rhombohedral Al4In4P4Sb3As in R3m, under biaxial strain of +0.5% in the (0001) plane by r2SCAN → cell volume per atom 26.8 Å³/atom
monoclinic hafnium zirconium titanium oxide Hf2ZrTiO8 in P2/m, +1.5% [001] uniaxial strain, lateral dimensions fixed by PBEsol → computed Eg^dir 2.337 eV
orthorhombic strontium hafnium lead oxide Sr2HfPbO6 in Amm2 by GW (G0W0 from PBE) → computed electronic band gap 2.00 eV
trigonal indium gallium aluminum nitride In3GaAl2N6 in P3m1, under biaxial strain of +2.4% in the (11-20) plane by PET-OMat-S (machine-learned potential) → cell volume per atom 13.9 Å³/atom
hexagonal tungsten molybdenum sulfide WMoS4 in P-6m2, under biaxial strain of -1.5% in the (0001) plane by PET-OMAD-S+D3(BJ) (machine-learned potential) → cell volume per atom 16.0 Å³/atom
InAs in Pa-3 by PBE+D3(BJ) → computed electronic band gap 0.00 eV; vs experiment: InAs (zinc blende, F-43m): band gap = 0.36 eV
tetragonal scandium aluminum nitride ScAlN2 in I41/amd by MACE-MPA-0 (machine-learned potential) → cell volume per atom 10.0 Å³/atom
hexagonal-diamond germanium in P63/mmc, uniaxial strain ε = +1.6% along [11-20] by AM05 → computed electronic band gap 0.00 eV